Calculated properties

SnPb₄Se₅ in C2/m, #12, (100) facet, d_slab = 12.4 Å; DFT (r2SCAN); surface energy 0.36 J/m²
Y₂SrF₈ in P4/mmm, #123, neutral native Y interstitial, supercell size: 33 atoms; DSH; calculated widest gap near the Fermi level 9.524 eV; net spin moment of the cell 1 μB; largest spin moment on one atom 0.138 μB
HgAg₂SiSSe₃ in Cm, #8, As-for-S substitution, 1 in every 4 substituted; DFT (r2SCAN); calculated gap between filled and empty levels 0.000 eV
Ni₂Pd₄Ge₂Si in Amm2, #38, Ir-for-Pd substitution (site 1 of 3), 1 in every 16 substituted; DFT (PBEsol); substitution energy 0.76 eV
PtCoLa₂Ge₄ in Amm2, #38, (010) facet, d_slab = 4.3 Å; hybrid DFT (HSE06); density of states within about 0.2 eV of the Fermi level 0.426 states/eV per atom
Nb₃CN₂ in P6̄m2, #187, F-for-N substitution (site 2 of 3), 1 in every 16 substituted; DFT (PBEsol); substitution energy 0.57 eV
Bi₃Ba₇O₂ in I4/mmm, #139, neutral Ba vacancy (site 2 of 3), 24-atom cell, chemical potentials of the pure elements; MACE-MPA-0 (machine-learned potential); formation energy 1.66 eV
Tl2SeI4 in I4/mmm; hybrid DFT (HSE06); volume 43.6 Å³ per atom
Al₄GaInP₆ in P3m1, #156; DFT-LDA; calculated widest gap near the Fermi level 1.067 eV; calculated gap between filled and empty levels 1.067 eV
Co4NiCu2 in R-3m, (11-20) surface, 4.9 Å film; PET-OMat-S (machine-learned potential); surface energy 2.25 J/m²
CoCeSi₂ in Cmcm, #63; DFT (r2SCAN); lattice constant a 4.054 Å; lattice constant b 16.36 Å; lattice constant c 4.007 Å
YPdGa2 in Cmcm, (010) surface, 5.0 Å film; hybrid DFT (HSE06); calculated band gap 0.00 eV
PtRh₂Ru₇ in P6̄m2, #187; DFT (r2SCAN); lattice constant a 2.712 Å; lattice constant c 21.58 Å
BaSr2RhO5 in Immm, (010) surface, 8.9 Å film; r²SCAN+D3(BJ)-ATM; net magnetic moment 0.11 μB per atom
MgZn3Te4, (11-20) film, about 11 Å thick; HISS; ionization potential 6.16 eV
Cr₂Ca₂O₅ in Cm, #8; DFT (PBEsol) (remark: not the ground state; doubtful: it relaxed to a cell whose proportions differ from the given one's by over 8%); density of states within about 0.4 eV of the Fermi level 0.351 states/eV per atom; spin polarisation near the Fermi level 97.68 %; largest spin moment on one atom 2.392 μB
Cu₃Ag₅ in C2/m, #12, Co-for-Cu substitution (12-fold site), 1 in every 9 substituted; BEEF-vdW (remark: doubtful); density of states within about 0.4 eV of the Fermi level 0.353 states/eV per atom
CdCuGd in P6̄2m, #189, (101̄0) facet, d_slab = 6.4 Å; CHGNet 0.3.0 (machine-learned potential); surface energy 0.80 J/m²
BiZnSrSb in I4/mmm, #139; PBEsol+U; calculated band gap 0.00 eV
Ti₂HfC₃ in I4/mmm, #139, (110) facet, d_slab = 13.3 Å; HSEsol; calculated band gap 0.00 eV
MoMgN₂ in P6₃/mmc, #194, Te-for-Mo substitution, 1 in every 8 substituted; hybrid DFT (HSE06) (remark: doubtful: it includes the strain energy of another functional's geometry); substitution energy 8.79 eV
WMo6 in I4/mmm; optB88-vdW; calculated band gap 0.00 eV
MoW₂N₃ in P6̄m2, #187; MS2; density of states within about 0.4 eV of the Fermi level 0.520 states/eV per atom
CoFCl in P2₁/m, #11, atomically thin sheet, 1L; r²SCAN+rVV10; electron affinity 5.05 eV